DFT results

r²SCAN+rVV10 run on vacuum-separated ZrO₂ (111) slab containing 2 cation planes and constructed from the non-centrosymmetric orthorhombic structure (space group Pca2_1), c-axis polarization, per 46 Å² cell: 1 extra F⁻ on the positive side, 1 F in place of O on the negative side (remark: not checked against measurements) finished: surface stress along the cell's 7.17 Å edge (positive if tensile) = 3.36 N/m, surface stress perpendicular to the cell's 7.17 Å edge (positive if tensile) = 2.79 N/m, magnitude of the shear surface stress along the cell's 7.17 Å edge = 0.07 N/m